crystal, symmetry, system, method, maximum distance from Al to its first-shell neighbors [Å], avg. transverse strain εT [%]
AlGa2P2As, "Cm, monoclinic", uniaxial strain ∥ [100]: -0.8%, DFT-r2SCAN, 2.423, 0.185